Simulation summary

trigonal ZrSSe (P3m1), neutral S-on-Se antisite defect, 27-site supercell / LDA / computed maximum bandgap in the neighbourhood of the Fermi energy 0.463 eV / computed energy gap between occupied and unoccupied states 0.463 eV; vs experiment: ZrSSe (P-3m1): band gap 1.46 eV (single crystal, n-type, approximate)